First-principles data

Compound & Space group & Case & Method & Remark & Minimum recoil energy to leave any persistent lattice defect [eV] & TDE for Frenkel pair production (PKA or any other atom) [eV] \\
\hline
aluminium nitride & P6_3mc, #186 & knocked-on nitrogen atom, wurtzite structure, bonded to 4 Al, 192-atom cell at 0 K, kicked about 3° off [10-10], 59° from pointing at a bonded neighbour, on a line that passes 0.5 Å from the Al atom 3.6 Å ahead & r2SCAN molecular dynamics & not checked against measurements & 15.0 & 15.0 \\